Calculations on the (11-20) surface of TaNbC2 in R-3m (6.3 Å film) with r²SCAN+SOC yield a workfunction of 4.08 eV.
Calculations on delta′-Ti2N(110) in I4_1/amd, No. 141 (7.3 Å thin film) with LDA yield a workfunction of 3.56 eV.
With PBE, we obtain for Sb(Te) (next to 2 Cd and 2 Hg) in HgCdSTe in P2, No. 3 (site fraction 1/6) an energy of substitution of 0.97 eV.
With PBE, we obtain for AlGaGeO5 in Pc, No. 7 a unit cell dimension a of 5.825 Å, a length of lattice vector b of 8.140 Å and a lattice parameter c of 10.12 Å.
With SCAN, we obtain for Ga2AlSc3N6 in C2/m, No. 12 (remark: doubtful: it includes the strain energy of another functional's geometry) an energy of mixing ΔE_mix (reference states: ScGaN2 and ScAlN2, both in space group R-3m) of 3.533 meV per atom.
With GFN1-xTB (tight binding), we obtain for neutral Li(i) in Ge3Si in R-3m, No. 166 (supercell of 32 atoms) a calculated energy of the lowest unoccupied state relative to the highest occupied state of 0.000 eV.
Experimentally, bulk ScN (Fm-3m) has a band gap of 0.9 eV. Calculations on the (001) surface of rock-salt ScN in Fm-3m (20.3 Å film) with PBE0 yield a calculated energy band gap of 1.59 eV.
With r²SCAN, we obtain for the (100) surface of In3PAsSb in Imm2 (11.1 Å film) a calculated energy band gap of 0.70 eV.
With LDA, we obtain for NiCoFe2 in P4/mmm, No. 123 (remark: doubtful: it includes the strain energy of another functional's geometry) an E_form of 0.03 eV/atom.
With PET-MAD-S 1.6 (machine-learned potential), we obtain for Cr2Ag6O8BrCl in P4mm, No. 99 a Hill-averaged shear modulus GH of 9.55 GPa, a modulus of elasticity (Hill average) of 27.21 GPa, a highest Γ-point phonon frequency of the simulation cell of 839.0 1/cm, a VRH Poisson's ratio of 0.424, a vL (polycrystal) of 3.574 km s⁻¹ and a transverse elastic wave velocity in the polycrystal of 1.299 km s⁻¹.
With HSE06@PBE, we obtain for NaSi2N3(110) in Cmc2_1, No. 36 (14.3 Å thin film) a calculated minimum direct band gap of 4.504 eV.
Calculations on neutral Va(O) (site 2 of 3) in Sn3GeO8 in Cmmm, No. 65 (24-atom cell, chemical potentials of the pure elements) with MACE-MPA-0 (machine-learned potential) yield a defect formation enthalpy ΔHf of 4.05 eV.